{"compound": "C1 Hf1 N1 Ti1", "space_group": "P4/mmm", "method": "WC", "electronic density of states near the Fermi level (within about 0.2 eV) [states/eV per atom]": 0.311, "mean magnitude of the group velocity on the Fermi surface [10⁵ m/s]": 6.437}